r2SCAN+rVV10 run on LiNb2O5(OH) (space group P1) finished: volume = 10.6 Å³ per atom